| formula | symmetry | case | functional | result |
|---|---|---|---|---|
| InGaN2 | Cm | -0.5% uniaxial strain along [010] | PBEsol | cell parameter a 22.66 angstrom; b-axis lattice constant 3.332 angstrom; unit cell dimension c 5.843 angstrom; crystal density 6.621 g/cm3; mean distance to the closest neighbouring atom 2.001 angstrom; shortest N nearest-neighbour distance 1.917 angstrom |
| orthorhombic Pb₂HfTiO₆ (lead hafnium titanium oxide) | No. 25 | - | PBE | cell parameter a 4.054 angstrom; b-axis lattice constant 8.012 angstrom; unit cell dimension c 4.287 angstrom; crystal density 8.786 g/cm3; mean distance to the closest neighbouring atom 2.054 angstrom; shortest O nearest-neighbour distance 1.765 angstrom |